Calculated properties

With GGA-PBE, we obtain for Ru₄Co (R-3m) (+1.2% (0001) biaxial strain) a lattice constant a of 2.706 Å, a lattice constant c of 32.17 Å, a density of 11.31 g/cm³, a mean distance to the nearest neighbour of 2.635 Å, a shortest distance from Ru to its first shell of neighbours of 2.604 Å and a longest distance from Ru to its first shell of neighbours of 2.706 Å. With GGA-PBE, we obtain for SnSi₇C₈ (R3m) (under uniaxial strain of +1% in the [11-20] direction) a lattice constant a of 3.159 Å, a lattice constant c of 62.17 Å, a density of 3.791 g/cm³, a mean distance to the nearest neighbour of 1.904 Å, a shortest distance from Sn to its first shell of neighbours of 2.060 Å and a longest distance from Sn to its first shell of neighbours of 2.213 Å. Calculations on MoNbN₂ (P-6m2) with GGA-PBE yield a lattice constant a of 2.956 Å, a lattice constant c of 5.502 Å, a density of 8.647 g/cm³, a mean distance to the nearest neighbour of 2.184 Å, a shortest distance from Mo to its first shell of neighbours of 2.176 Å and a longest distance from Mo to its first shell of neighbours of 2.176 Å. With GGA-PBEsol, we obtain for TiV (P-6m2) a lattice constant a of 2.754 Å, a lattice constant c of 4.550 Å, a density of 5.488 g/cm³ and a mean distance to the nearest neighbour of 2.754 Å. Calculations on FePtNi₆ (Cmcm) (-0.75% (010) biaxial strain) with GGA-PBEsol yield a lattice constant a of 7.050 Å, a lattice constant b of 10.09 Å, a lattice constant c of 4.983 Å, a density of 11.31 g/cm³, a mean distance to the nearest neighbour of 2.461 Å and a shortest distance from Fe to its first shell of neighbours of 2.447 Å. Calculations on Gd₂SiMoO₈ (I-4) with GGA-PBEsol yield a lattice constant a of 5.065 Å, a lattice constant c of 11.06 Å, a density of 6.631 g/cm³ and a mean distance to the nearest neighbour of 1.827 Å. With r²SCAN, we obtain for Hf₂TiIrSi₄ (Pm) (under uniaxial strain of -0.75% in the [010] direction) a lattice constant a of 5.031 Å, a lattice constant b of 3.754 Å, a lattice constant c of 6.598 Å, a density of 9.459 g/cm³, a mean distance to the nearest neighbour of 2.500 Å and a shortest distance from Ti to its first shell of neighbours of 2.596 Å. Calculations on NbPtSe₄ (P2/m) (pressure: 6 GPa) with PBE+D3(BJ) yield a lattice constant a of 5.390 Å, a lattice constant b of 3.556 Å, a lattice constant c of 6.047 Å, a density of 8.654 g/cm³ and a mean distance to the nearest neighbour of 2.535 Å.